First-principles data

Calculations on the Ni interstitial in wurtzite gallium nitride [P63mc] (charge +1, spin 1/2, about Cs symmetry, nucleus: N with 4 Ga at 1.94 to 2.07 Å and 1 Ni at 1.98 Å, 1.98 Å from the atom with the most spin, mean of 2 alike) with PBEsol on HSE06 geometries yield a ¹⁴N isotropic hyperfine coupling constant of 6.41 MHz, an axial part b of the ¹⁴N hyperfine interaction (A∥ = a_iso + 2b) of 3.38 MHz, a C_Q(¹⁴N) of 1.21 MHz and a net spin within the atom's Voronoi cell of 0.058 electrons.

Calculations on an Al atom (bonded to 4 O at 1.70 to 1.93 Å; 2.6 Å from the defect's centre; 3.0 Å into the amorphous Al2O3 from the interface) at an O vacancy (charge +2; 0.6 Å into the amorphous Al2O3 from the interface) in a stack of all-amorphous Al2O3-on-SiO2 stack with r2SCAN ΔSCF on HSE06 geometries (remark: atoms' shifts narrowly missed their lab check; one small model of the interface; the frozen core made Al's shifts 12% off in test molecules) yield an Al 2p core-electron binding energy shift (ΔCEBE), zeroed at the interior average of the amorphous Al2O3 film without the defect of 1.35 eV.

With r2SCAN+rVV10//rev-vdW-DF2, we obtain for the conversion of surface-bound Al(CH3)2 and WOF4 into surface-bound Al(CH3)2F and WOF3 on W(110) (remark: this method puts whole depositions too far uphill; a bond is so stretched that an adsorbate may be little more than its pieces) a ΔE of reaction with adsorbates at infinite separation of -1.44 eV.

Calculations on the gas-phase reaction TaHF4 → TaF4 + H with ωB97M-V//PBE0-D3(BJ) (remark: not checked against measurements) yield a ΔH_diss(298 K) of the bond of 285.4 kJ mol⁻¹, a reaction Gibbs free energy at 298 K and 1 bar of 251 kJ mol⁻¹, a reaction Gibbs free energy at 500 K and 1 bar of 227 kJ mol⁻¹ and a reaction Gibbs free energy at 700 K and 1 bar of 203 kJ mol⁻¹.